MnFe3B4 (Pmm2, orthorhombic) was studied in DFT-LDA, where its formation energy equals -0.5 eV/atom.